w-AlN:Sc with Sc at 8.33% of cation sites, +2% biaxially strained (0001) film, disorder represented by a single Al₄₄Sc₄N₄₈ SQS, concerted polarization flip through the flat-layered hexagonal structure / HSE06 on r2SCAN+rVV10 geometries / theoretical band gap (at the transition state): 3.90 eV
breaking of the Si-O bond in a cluster model of SiO₂, Si(OH)₃-OSi(OH)₃, by HF with H₃O⁺ participation in the aqueous phase, 3 extra explicit H2O, [preassociated etchant] = 1 M, associative mechanism / ωB97M-V/SMD//B3LYP-D4 (remark: this method missed its lab check) / Gibbs energy of the reactant complex relative to the separated reactants (25 °C): 16.3 kJ/mol / Gibbs energy of the first transition state relative to the separated reactants (Si-F forms and 2 H transfers, 25 °C): 58.0 kJ/mol / Gibbs energy of the first intermediate relative to the separated reactants (adduct, 25 °C): 12.6 kJ/mol / Gibbs energy of the second transition state relative to the separated reactants (2 H transfers, 25 °C): 40.8 kJ/mol / Gibbs energy of the second intermediate relative to the separated reactants (adduct, 25 °C): 31.4 kJ/mol / Gibbs energy of the third transition state relative to the separated reactants (H transfer, 25 °C): 35.3 kJ/mol
baddeleyite-type TiO2 with 6 Zr for Ti in 8 formula units, quasi-random site occupation (one cell), zero-stress geometry / r2SCAN+rVV10 (remark: not checked against measurements; these methods wrongly put other TiO2 phases below rutile; the baddeleyite-type cell's phonons weren't tested) / energy relative to the rutile phase: -134.6 meV per formula unit
the aqueous equilibrium C6H8NO6⁻ ⇌ C6H7NO6²⁻ + H⁺, ligand, in any protonation state: nitrilotriacetate / ωB97M-V/SMD//B3LYP-D4 with 12 explicit outer waters plus a DLPNO-CCSD(T) correction found without them (remark: the method's mean absolute error on like measurements is 1.0 log units) / pKa at 25 °C: 4.1
atomic chlorine adsorbed on the GaAs(110) surface with one OH on each topmost Ga atom and one H on each topmost As atom, 0.74/nm² coverage / HSE06-D3//r2SCAN+rVV10 (remark: not checked against measurements; a bond of the surface opens) / adsorption energy (negative if bound): -2.44 eV / adsorption energy (against half a free Cl2 molecule): -1.13 eV
CH2 adsorbed on Al-terminated RuAl(100) precovered with 5.6 CH3 per nm², 1.07 nm² cell / rev-vdW-DF2 / net Bader charge on the adsorbate: -1.32 e / work function change on adsorption: 0.17 eV / highest harmonic wavenumber of the adsorbate: 3020 cm-1
LuRhSn (space group P6̄2m), r2SCAN lattice parameters and atomic positions / LAK / mean Fermi velocity: 4.96 ×10⁵ m/s
ZnMe2 adsorbed on bare α-Al2O3(0001), coverage 0.73 per nm², intact / ωB97M-V//r2SCAN+rVV10 (remark: not checked against measurements; at best metastable, as a reacted form is lower in r2SCAN+rVV10) / adsorption energy (negative if bound): -0.78 eV